At the PET-OMat-S (machine-learned potential) level, AuAg2Sn4 (C2/m) shows a bulk modulus of 56 GPa.
At the DFT-r2SCAN level, Ti5Co4Ag (P4/mmm, #123) (+1.5% strain along [110], no Poisson relaxation) shows a density of states within about 0.2 eV of the Fermi level of 0.618 states/eV per atom, a spin polarisation near the Fermi level of 56.70 % and a largest spin moment on one atom of 1.270 μB.